Simulation summary

[r2SCAN with semicore states] InGaZnO4 (amorphous, low density, 5.53 g/cm³), O atom (bonded to 2 In and 2 Ga at 1.90 to 2.39 Å), defect-free, quenched sample 8 (remark: such values missed their lab check; a learned potential made the glass): quadrupole coupling C_Q of ¹⁷O = 1.70 MHz
[r²SCAN] amorphous In-Ga-Zn oxide (In:Ga:Zn = 5:1:6), O atom (bonded to 3 In; 3.38 Å from the defect) at interstitial H (charge +1; as a hydroxyl; nearest metals Zn at 2.4 Å, Zn at 2.6 Å, In at 2.7 Å, In at 2.9 Å and Zn at 3.0 Å) (remark: such values missed their lab check; a learned potential made the glass; the sign means little, as η is near 1): quadrupole coupling C_Q of ¹⁷O = -3.15 MHz, field-gradient asymmetry η = 0.99